First-principles data

TaBeB [P63/mmc, No. 194]; G0W0@r²SCAN; G0W0 electron lifetime at 2 eV 22.5 fs; G0W0 electron inelastic scattering length at 2 eV 17.4 nm; G0W0 electron inelastic scattering length at 5 eV 2.2 nm; hot-hole lifetime at 2 eV (G0W0) 26.6 fs; hole λ_inel (2 eV, G₀W₀) 11.5 nm
CsBa3Ca4 [P4/mmm, No. 123], start: r²SCAN; G0W0@r²SCAN; G0W0 electron lifetime at 2 eV 2.2 fs; G0W0 electron inelastic scattering length at 2 eV 0.5 nm; hot-hole lifetime at 2 eV (G0W0) 1.2 fs; hole λ_inel (2 eV, G₀W₀) 0.7 nm; G0W0 electron inelastic scattering length at 5 eV 0.2 nm
TlTiS2 [P63/mmc], start: r²SCAN; G0W0@r²SCAN; G0W0 electron lifetime at 2 eV 1.9 fs; G0W0 electron inelastic scattering length at 2 eV 0.8 nm; hot-hole lifetime at 2 eV (G0W0) 9.9 fs; hole λ_inel (2 eV, G₀W₀) 4.4 nm; G0W0 electron inelastic scattering length at 5 eV 0.7 nm
Pt2Ga2Al [P3m1, No. 156]; G0W0@r²SCAN; G0W0 electron lifetime at 2 eV 17.6 fs; G0W0 electron inelastic scattering length at 2 eV 13.1 nm; G0W0 electron inelastic scattering length at 5 eV 3.3 nm; hot-hole lifetime at 2 eV (G0W0) 15.1 fs; hole λ_inel (2 eV, G₀W₀) 9.1 nm
MoHS [R3m, No. 160]; G0W0@r²SCAN; G0W0 electron lifetime at 2 eV 3.3 fs; G0W0 electron inelastic scattering length at 2 eV 1.0 nm; G0W0 electron inelastic scattering length at 5 eV 0.4 nm; hot-hole lifetime at 2 eV (G0W0) 4.8 fs; hole λ_inel (2 eV, G₀W₀) 0.8 nm
ordered SnSb0.5As1.5 [P-3m1, No. 164], start: r²SCAN; G0W0@r²SCAN; G0W0 electron lifetime at 2 eV 11.3 fs; G0W0 electron inelastic scattering length at 2 eV 14.3 nm; hot-hole lifetime at 2 eV (G0W0) 10.2 fs; hole λ_inel (2 eV, G₀W₀) 10.4 nm; G0W0 electron inelastic scattering length at 5 eV 2.9 nm
SrTl4Te [Cmcm, No. 63], start: r²SCAN; G0W0@r²SCAN; G0W0 electron lifetime at 2 eV 8.7 fs; G0W0 electron inelastic scattering length at 2 eV 6.2 nm; hot-hole lifetime at 2 eV (G0W0) 14.6 fs; hole λ_inel (2 eV, G₀W₀) 5.0 nm; G0W0 electron inelastic scattering length at 5 eV 1.5 nm
B2 LuIr [Pm-3m, No. 221]; G0W0@r²SCAN; G0W0 electron lifetime at 2 eV 9.0 fs; G0W0 electron inelastic scattering length at 2 eV 6.7 nm; G0W0 electron inelastic scattering length at 5 eV 2.7 nm; hot-hole lifetime at 2 eV (G0W0) 10.1 fs; hole λ_inel (2 eV, G₀W₀) 4.1 nm
CuAu I; G0W0@r²SCAN; G0W0 electron lifetime at 2 eV 17.2 fs; G0W0 electron inelastic scattering length at 2 eV 26.8 nm; G0W0 electron inelastic scattering length at 5 eV 4.6 nm; hot-hole lifetime at 2 eV (G0W0) 15.2 fs; hole λ_inel (2 eV, G₀W₀) 3.2 nm
NaBe2Bi2 [I4/mmm], start: r²SCAN; G0W0@r²SCAN; G0W0 electron lifetime at 2 eV 22.4 fs; G0W0 electron inelastic scattering length at 2 eV 15.4 nm; hot-hole lifetime at 2 eV (G0W0) 5.6 fs; hole λ_inel (2 eV, G₀W₀) 3.7 nm; G0W0 electron inelastic scattering length at 5 eV 2.3 nm
Sc2SbSe [Pmmn, No. 59]; G0W0@r²SCAN; G0W0 electron lifetime at 2 eV 2.4 fs; G0W0 electron inelastic scattering length at 2 eV 0.4 nm; G0W0 electron inelastic scattering length at 5 eV 0.6 nm; hot-hole lifetime at 2 eV (G0W0) 8.8 fs; hole λ_inel (2 eV, G₀W₀) 2.9 nm
Rh2S [Fm-3m, No. 225]; G0W0@r²SCAN; G0W0 electron lifetime at 2 eV 5.6 fs; G0W0 electron inelastic scattering length at 2 eV 3.2 nm; G0W0 electron inelastic scattering length at 5 eV 1.6 nm; hot-hole lifetime at 2 eV (G0W0) 6.1 fs; hole λ_inel (2 eV, G₀W₀) 2.5 nm